First-principles data

| compound | case | functional | remark | binding energy of occupied level 18, counted from the highest, with levels of like energy grouped [eV] | binding energy of occupied level 19, counted from the highest, with levels of like energy grouped [eV] | binding energy of occupied level 20, counted from the highest, with levels of like energy grouped [eV] | binding energy of occupied level 21, counted from the highest, with levels of like energy grouped [eV] | binding energy of occupied level 22, counted from the highest, with levels of like energy grouped [eV] | binding energy of occupied level 23, counted from the highest, with levels of like energy grouped [eV] |
|---|---|---|---|---|---|---|---|---|---|
| gaseous Si(NMe2)3(OiPr) | name: tris(dimethylamino)(isopropoxy)silane | G0W0@ωB97X-D3(BJ)//ωB97X-D3(BJ) | not checked against measurements | 20.1 | 21.0 | 22.6 | 22.8 | 24.5 | 27.4 |